Simulation summary

Compound & Space group & Functional & Mean atomic volume [Å^3/atom] \\
\hline
LaAg$_4$Ga$_2$ & Cmmm & DFT-r2SCAN & 20.0 \\
Sr$_2$GaSe$_4$ & P2$_1$/c & r²SCAN+rVV10 & 27.3 \\
Pr2Co15Al2 & R-3m & DFT-r2SCAN & 13.3 \\
MgRuSb & P4/nmm & DFT-r2SCAN & 19.6 \\